| Formula | Space group | Method | Result |
|---|---|---|---|
| Li₄Se₄Th | C2/m | r2SCAN | Th-site V_zz -10.5 ×10²¹ V/m²; EFG asymmetry (Th) 0.88; Th quadrupolar coupling magnitude 787 MHz; max. NQR freq. (Th) 212 MHz |
| AuMgPdZn | Pmmm | r2SCAN | Mg-site V_zz -0.50 ×10²¹ V/m²; EFG asymmetry (Mg) 0.51; Mg quadrupolar coupling magnitude 2.38 MHz; max. NQR freq. (Mg) 0.683 MHz; Pd-site V_zz 2.67 ×10²¹ V/m²; EFG asymmetry (Pd) 0.99 |
| Al₂H₈Mg | P3̄m1 | r2SCAN+rVV10 | Mg-site V_zz -0.101 ×10²¹ V/m²; EFG asymmetry (Mg) 0.00; Mg quadrupolar coupling magnitude 0.486 MHz; max. NQR freq. (Mg) 0.146 MHz; Al-site V_zz -2.43 ×10²¹ V/m²; EFG asymmetry (Al) 0.00 |
| NbNiO₆Sr₂ | I4/m | r2SCAN+U | Sr-site V_zz -1.66 ×10²¹ V/m²; EFG asymmetry (Sr) 0.00; Sr quadrupolar coupling magnitude 12.2 MHz; max. NQR freq. (Sr) 2.04 MHz; Ni-site V_zz -4.51 ×10²¹ V/m²; EFG asymmetry (Ni) 0.00 |
| Cu4Zn2Ga3 | C2/m | r2SCAN | Zn-site V_zz 5.08 ×10²¹ V/m²; EFG asymmetry (Zn) 0.22; Zn quadrupolar coupling magnitude 15.0 MHz; max. NQR freq. (Zn) 4.46 MHz |
| AmCu₃S₃ | P3̄1m | r2SCAN | Cu-site V_zz 1.55 ×10²¹ V/m²; EFG asymmetry (Cu) 0.28; Cu quadrupolar coupling magnitude 8.26 MHz; max. NQR freq. (Cu) 4.18 MHz; S-site V_zz 1.16 ×10²¹ V/m²; EFG asymmetry (S) 0.12 |
| KLaS4 | P4/nbm | r2SCAN+rVV10 | K-site V_zz -0.75 ×10²¹ V/m²; EFG asymmetry (K) 0.00; K quadrupolar coupling magnitude 1.10 MHz; max. NQR freq. (K) 0.550 MHz; La-site V_zz 1.85 ×10²¹ V/m²; EFG asymmetry (La) 0.00 |
| Ca₂IrNPd | P4/mmm | r2SCAN | Ca-site V_zz -3.26 ×10²¹ V/m²; EFG asymmetry (Ca) 0.67; Ca quadrupolar coupling magnitude 3.22 MHz; max. NQR freq. (Ca) 0.658 MHz; N-site V_zz -3.88 ×10²¹ V/m²; EFG asymmetry (N) 0.00 |
| AgPdTi₄ | P4/mmm | r2SCAN | Pd-site V_zz -3.93 ×10²¹ V/m²; EFG asymmetry (Pd) 0.00; Pd quadrupolar coupling magnitude 62.7 MHz; max. NQR freq. (Pd) 18.8 MHz; Ag-site V_zz -5.03 ×10²¹ V/m²; EFG asymmetry (Ag) 0.00 |
| C₉H₇BN₁₀ | P1̄ | r2SCAN+rVV10 | B-site V_zz 0.42 ×10²¹ V/m²; EFG asymmetry (B) 0.79; B quadrupolar coupling magnitude 0.416 MHz; max. NQR freq. (B) 0.229 MHz |
| OSSrZn | P2₁2₁2₁ | r2SCAN | S-site V_zz 6.57 ×10²¹ V/m²; EFG asymmetry (S) 0.77; S quadrupolar coupling magnitude 11.0 MHz; max. NQR freq. (S) 6.04 MHz |
| Sc2Mg2Cu2AgZn | P-4m2 | r2SCAN | Sc-site V_zz -0.31 ×10²¹ V/m²; EFG asymmetry (Sc) 0.88; Sc quadrupolar coupling magnitude 1.65 MHz; max. NQR freq. (Sc) 0.325 MHz; Mg-site V_zz -0.09 ×10²¹ V/m²; EFG asymmetry (Mg) 0.97 |
| FrRbS₂ | Imm2 | r2SCAN+rVV10 | Fr-site V_zz -13.9 ×10²¹ V/m²; EFG asymmetry (Fr) 0.26; Rb-site V_zz 1.80 ×10²¹ V/m²; EFG asymmetry (Rb) 0.15; Rb quadrupolar coupling magnitude 5.81 MHz; max. NQR freq. (Rb) 2.91 MHz |
| IrSr₂Zn | Amm2 | r2SCAN | Zn-site V_zz -8.25 ×10²¹ V/m²; EFG asymmetry (Zn) 0.36; Zn quadrupolar coupling magnitude 24.3 MHz; max. NQR freq. (Zn) 7.13 MHz |
| P₂Pd₈S | C2/m | r2SCAN | P-site V_zz 2.25 ×10²¹ V/m²; EFG asymmetry (P) 0.66; S-site V_zz -3.70 ×10²¹ V/m²; EFG asymmetry (S) 0.65; S quadrupolar coupling magnitude 6.21 MHz; max. NQR freq. (S) 3.32 MHz |
| Ca₆IrZn₂ | P2₁/c | r2SCAN | Zn-site V_zz 2.03 ×10²¹ V/m²; EFG asymmetry (Zn) 0.87; Zn quadrupolar coupling magnitude 5.99 MHz; max. NQR freq. (Zn) 1.62 MHz |
| RhIr2Ga3 | P4/mmm | r2SCAN | Rh-site V_zz 0.63 ×10²¹ V/m²; EFG asymmetry (Rh) 0.00 |
| BaGdKMo₃O₁₂ | C2 | r2SCAN | K-site V_zz 1.34 ×10²¹ V/m²; EFG asymmetry (K) 0.92; K quadrupolar coupling magnitude 1.96 MHz; max. NQR freq. (K) 1.11 MHz; Ba-site V_zz 6.96 ×10²¹ V/m²; EFG asymmetry (Ba) 0.90 |
| ScZr12Zn3 | P4/mmm | r2SCAN | Sc-site V_zz -1.07 ×10²¹ V/m²; EFG asymmetry (Sc) 0.00; Sc quadrupolar coupling magnitude 5.69 MHz; max. NQR freq. (Sc) 1.22 MHz |
| As₂MgZr₂ | P4/mbm | r2SCAN | Mg-site V_zz -1.00 ×10²¹ V/m²; EFG asymmetry (Mg) 0.00; Mg quadrupolar coupling magnitude 4.83 MHz; max. NQR freq. (Mg) 1.45 MHz; Zr-site V_zz 9.55 ×10²¹ V/m²; EFG asymmetry (Zr) 0.94 |
| SrPb5S6 | C2/m | r2SCAN+rVV10 | Sr-site V_zz 0.049 ×10²¹ V/m²; EFG asymmetry (Sr) 0.82; Sr quadrupolar coupling magnitude 0.362 MHz; max. NQR freq. (Sr) 0.057 MHz |
| tetragonal InSe₂Tl | - | r2SCAN+rVV10 | Se-site V_zz -18.0 ×10²¹ V/m²; EFG asymmetry (Se) 0.50 |
| Ga₃O₁₄SbSi₂Sr₃ | P321 | r2SCAN | Si-site V_zz -2.53 ×10²¹ V/m²; EFG asymmetry (Si) 0.00 |
| Au₃Ga₄GeLa₂ | P4̄m2 | r2SCAN | La-site V_zz -4.98 ×10²¹ V/m²; EFG asymmetry (La) 0.93; La quadrupolar coupling magnitude 24.8 MHz; max. NQR freq. (La) 4.83 MHz; Ge-site V_zz -13.3 ×10²¹ V/m²; EFG asymmetry (Ge) 0.00 |